First-principles data

r2SCAN meta-GGA predicts that VNb2TaO10 [Pm] has a cell volume per atom of 13.5 Å3/atom.
CHGNet 0.3.0+D3(BJ) (machine-learned potential) gives SnAl2CaO6 [R32] a cell volume per atom of 10.1 Å3/atom.
RPBE predicts that Cd2SSe [Cm] ((100) plane strained biaxially by +1%) has a directionally averaged hole effective mass (harmonic mean) of 0.286 m₀.
DFT (PBEsol) gives PbSc3C [Pm-3m] a density ρ of 6.435 g/cm3, a mean NN distance of 2.439 Å, an a-axis lattice constant of 4.504 Å and a mean distance d_avg of the 12 nearest atoms from the Pb site of 3.185 Å. When PbSc3C (Pm-3m) is measured, a = 4.528 Å (cubic antiperovskite).